Calculated properties

We ran PBE0@PBE on In2TeSe (R3m) (at 8 GPa) and found that its theoretical energy band gap is 1.41 eV.

We ran DFT-PBEsol on Hf2TiSnO8 (Immm) (+1.5% uniaxial deformation along [010]) and found that its theoretical energy band gap is 1.81 eV.

We ran DFT-PBEsol on Rb2Pd3Se4 (Fddd) and found that its theoretical energy band gap is 0.86 eV.

Experiment gives unstrained ZnTiO3 (R-3) a band gap of 3.1 eV. We ran PBE+D3(BJ) on ZnTiO3 (C2/m) (constrained to the ZnSnO3 lattice) and found that its theoretical energy band gap is 2.46 eV.

When Na2OsO4 (P-62m) ((0001)-plane biaxial strain: -2.4%) is calculated with DFT-PBE, the theoretical energy band gap is 0.24 eV.

As measured, unstrained SiO2 (phase not stated) has a band gap of 9.0 eV (indirect). When SiO2 (I41/amd) (-2.4% uniaxial deformation along [100]) is calculated with DFT-PBE, the theoretical energy band gap is 5.93 eV.

When InGaAlP3 (P3m1) (P3m1 site ordering, fraction of unlike pairs = 0%) is calculated with PBE+D3(BJ), the theoretical energy band gap is 1.10 eV.

We ran r2SCAN+rVV10 on Ta2NbRu3 (P4/mmm) and found that its theoretical energy band gap is 0.00 eV.